{"formula": "amorphous InGaZnO4 of low density (4.75 g/cm³)", "case": "O atom (bonded to 2 In, 1 Ga and 1 Zn; 2.91 Å from the defect) at an O vacancy (charge +2; the missing O was bonded to 3 In and 1 Ga; nearest metals In at 2.4 Å, In at 2.6 Å, Ga at 2.7 Å, In at 3.0 Å and Zn at 3.6 Å)", "xc": "DFT-r2SCAN", "remark": "such values missed their lab check; a learned potential made the glass; the structure isn't a minimum in HSE06; includes a lasting rearrangement of the glass", "electric quadrupole coupling constant C_Q of the O-17 nucleus [MHz]": 1.22, "EFG asymmetry parameter η": 0.11}